[rev-vdW-DF2] GeVCSn [R3m]: formation energy = 0.38 eV per atom
[WC] Sb₆SSe₄Te₄, isolated sheet (remark: doubtful: it includes the strain energy of another functional's geometry): formation energy = -0.18 eV per atom
[r2SCAN] Co₂SSe [P4mm] (remark: doubtful: it includes the strain energy of another functional's geometry): formation energy = -0.27 eV per atom
[RPBE] Mg₂Cd₂S₃Se [Cmmm] (remark: doubtful: it includes the strain energy of another functional's geometry): formation energy = -0.85 eV per atom
[PBEsol] Fe₂CoNi [Fm3̄m]: formation energy = 0.05 eV per atom
[PBE] MgNb₂S₆ [P4₂/mnm]: formation energy = -0.86 eV per atom
[SevenNet-0 (machine-learned potential)] Mg₄SnSiO₈ [C2/m]: formation energy = -2.48 eV per atom
[PBE] Sn2PbSi [P3m1]: formation energy = 0.22 eV per atom
[vdW-DF-C09] Al₂Zr₂O₇ [C2/m]: formation energy = -3.21 eV per atom
[PET-OMat-S (machine-learned potential)] In₂GaP₂As [Cm]: formation energy = -0.25 eV per atom
[PBE] KSbCuO₃ [Imm2]: formation energy = -0.83 eV per atom
[PET-MAD-S 1.6+D3(BJ) (machine-learned potential)] GaB₅N₄P₂ [Amm2]: formation energy = -0.37 eV per atom
[PBE] Cr₂WAlN₄ [P3m1] (remark: doubtful: it includes the strain energy of another functional's geometry): formation energy = -0.50 eV per atom
[PBEsol] ilmenite TiFeO₃: formation energy = -2.30 eV per atom; vs experiment: formation enthalpy -1231.9 kJ/mol (ilmenite, 298.15 K)
[PBE+U] Rb3Mn2VO6 [P-1]: formation energy = -2.00 eV per atom
[MACE-MPA-0 (machine-learned potential)] La₂LuAl₃O₉ [P3̄m1]: formation energy = -3.40 eV per atom